crystal, symmetry, case, functional, cell volume per atom [Å^3/atom]
Br5Cs2HfI, "I4mm, #107", +2% biaxial strain in the (110) plane, r²SCAN, 39.2
Pt5SnSb, P4/mmm, -, SevenNet-l3i5 (machine-learned potential), 18.2
Bi2N2OSTh4, "C222, #21", -, HSE, 23.3
Ba2AuN (barium gold nitride), "R3m, #160", -, B1WC, 26.9